Simulation summary

[ωB97M-V//ωB97X-D3(BJ)] gas-phase cleavage of Ta(OH)2⁺ into Ta(OH) and OH with charge retention on OH (remark: not checked against measurements; a ground state's spin is unsure): energy of dissociation at 0 K = 11.75 eV
[ωB97M-V//ωB97X-D3(BJ)] Al(CF3)Cl2⁻(g) → AlCl2(g) + CF3⁻(g) (remark: not checked against measurements): energy of dissociation at 0 K = 3.07 eV
[ωB97M-V//ωB97X-D3(BJ)] gas-phase dissociation Ru(dmbd)(CO)⁺ → Ru(CO) + dmbd⁺, dmbd: 2,3-dimethylbutadiene (remark: not checked against measurements): energy of dissociation at 0 K = 4.28 eV
[ωB97M-V//ωB97X-D3(BJ)] the gas-phase dissociation Mg(OMe)⁻ → Mg + OCH3⁻ (remark: not checked against measurements): energy of dissociation at 0 K = 2.02 eV
[ωB97M-V//ωB97X-D3(BJ)] the gas-phase dissociation Al(SiMe3)Cl⁺ (rearranged) → Al(SiMe3)⁺ + Cl (remark: not checked against measurements; unsure, as CCSD(T) disagrees): energy of dissociation at 0 K = 4.81 eV
[ωB97M-V//ωB97X-D3(BJ)] the gas-phase dissociation SnCl3(OiPr)⁺ → SnCl2(OiPr)⁺ + Cl (remark: not checked against measurements; the ion is at best metastable): energy of dissociation at 0 K = 2.07 eV
[ωB97M-V//ωB97X-D3(BJ)] gas-phase fragmentation of the AsH(NH2)⁻ anion to H⁻ and neutral As(NH2) (remark: not checked against measurements; a ground state's spin is unsure): energy of dissociation at 0 K = 2.90 eV
[ωB97M-V//ωB97X-D3(BJ)] unimolecular decomposition RhOF⁻ → O + RhF⁻ in vacuum (remark: not checked against measurements; a ground state's spin is unsure): energy of dissociation at 0 K = 5.54 eV
[ωB97M-V//ωB97X-D3(BJ)] unimolecular decomposition of the isolated, weakly bound CHClBrI⁻ complex to CHClI⁻ and atomic Br (remark: not checked against measurements): energy of dissociation at 0 K = 2.29 eV
[ωB97M-V//ωB97X-D3(BJ)] gas-phase dissociation Ge(OMe)4⁻ → Ge(OMe)3⁻ + OCH3 (remark: not checked against measurements): energy of dissociation at 0 K = 1.20 eV
[ωB97M-V//ωB97X-D3(BJ)] the gas-phase dissociation Ge(dmamp)2⁺ → Ge(dmamp) + dmamp⁺ (rearranged), dmamp: 1-dimethylamino-2-methyl-2-propoxo (remark: not checked against measurements): energy of dissociation at 0 K = 2.45 eV
[ωB97M-V//ωB97X-D3(BJ)] gas-phase dissociation SnCl2(OH2)⁻ (in loosely held pieces) → SnCl(OH2)⁻ (as loosely held pieces) + Cl (remark: not checked against measurements): energy of dissociation at 0 K = 4.25 eV